DFT results

HISS run on near-interface As-Ga3 dangling bond for HfO2 on GaAs(110), 1.2 Å into the GaAs from interface 2, the lower (110) face of GaAs against HfO2, total charge 0, reaction: As• + H2O → As-OH + H (remark: one path at one site in one model; the released atom ends up bonded, not free; an end point may not be fully relaxed; the end is hardly a minimum; the climb out of an intermediate well exceeds this barrier; more than one step, with one saddle converged; not checked against measurements) finished: reverse barrier = 0.00 eV
B2GP-PLYP-D3(BJ)//ωB97X-D3(BJ) run on gas-phase dissociative ionization e⁻ + ZrF2(NMe2)2 → ZrF2(NMe2) + NMe2⁺ (rearranged) + 2 e⁻ (remark: not checked against measurements) finished: thermochemical threshold at 0 K = 9.57 eV
r²SCAN-D4/SMD//B3LYP-D4 run on aqueous reaction SiF3-N(SiH3)2 + F⁻ (Si–N cleavage, SiN_x cluster model), explicit solvation by 2 further H2O, 1 mol dm⁻³ etchant, by an associative mechanism (remark: this method missed its lab check) finished: relative Gibbs energy of the post-reaction complex (25 °C, separated reactants as zero) = -73.0 kJ mol⁻¹
HSE06 run on monoclinic ZrO2 (space group P21/c), La(Zr)–F(O), charge +1, spin 1/2, on the O site with 3 Zr at a mean 2.09 Å, about C1 symmetry, nucleus: O with 3 Zr at 2.15 to 2.25 Å and 1 La at 2.40 Å, 4.48 Å from the atom with the most spin (remark: a lower, rearranged state exists) finished: principal component of A(¹⁷O) with the smallest absolute value = -1.13 MHz, ¹⁷O A-tensor eigenvalue of intermediate magnitude = -1.16 MHz, oxygen-17 hyperfine interaction tensor eigenvalue farthest from zero = -7.14 MHz, core-polarization contribution to the ¹⁷O isotropic hyperfine coupling constant = 1.64 MHz
r²SCAN-D4//ωB97X-D3(BJ) run on gas-phase protolysis Rh(hfac)(CO)2 + (CH3)2NNH2 → Rh(CH3N(CH3)NH)(CO)2 + Hhfac, Hhfac: hexafluoroacetylacetone (enol), hfac: hexafluoroacetylacetonate (remark: the same calculation in ωB97M-V missed its lab check on transition metals' reaction enthalpies) finished: ΔH_rxn at 298 K = 57.9 kJ mol⁻¹
LAK on r²SCAN geometries run on In-Ga-O in the amorphous phase (In:Ga at. ratio 1:5), O atom (bonded to 2 Ga at 1.81 to 1.83 Å) (the higher in coupling of 2 such), quenched structure 6, no defects (remark: such values missed their lab check; a learned potential made the glass) finished: ¹⁷O quadrupole coupling constant (C_Q) = 5.37 MHz
HSE06 on r²SCAN+rVV10 geometries run on Zr on the Hf sublattice at the 180° domain boundary on (110) in polar orthorhombic HfO2 (Pca2_1, No. 29), tetragonal sense reversed at the wall, polar layers in step, q = 0, defect at (0, 0, 0) of the non-polar parent cell, 73 Å²/defect of wall (remark: not checked against measurements) finished: defect–wall interaction energy, with attraction counted as positive = -0.002 eV, absolute domain-to-domain energy difference of the defect = 0.002 eV
r2SCAN run on AlP (space group F-43m), cleavage on the (100) plane, cut between atomic planes 1.37 Å apart, with Al outermost on one side and P on the other (remark: not checked against measurements) finished: peak tensile stress in unrelaxed cleavage = 35.0 GPa, opening displacement at peak traction = 0.76 angstrom